* hexagonal BN, B$_{N}$-Mg$_{B}$, expt. lattice, Q = -1: r2SCAN (remark: such values missed their lab check, which had only other elements) initial-state B 1s BE shift vs. pristine bulk (one atom, 1.3 Å from defect center) -2.72 eV, initial-state B 1s BE shift vs. pristine bulk (one atom, 2.0 Å from defect center) -1.62 eV, initial-state B 1s BE shift vs. pristine bulk (one atom, 2.1 Å from defect center) -1.70 eV, initial-state E$_B$(defective) − E$_B$(pristine) for B 1s, averaged over 2 atoms 2.7 Å from the defect center -1.55 eV, initial-state B 1s BE shift vs. pristine bulk (one atom, 3.0 Å from defect center) -1.43 eV, initial-state B 1s core-level binding-energy shift relative to the perfect crystal (single atom 3.1 Å from the defect center, lower value of the 2 inequivalent sites at that distance) -1.38 eV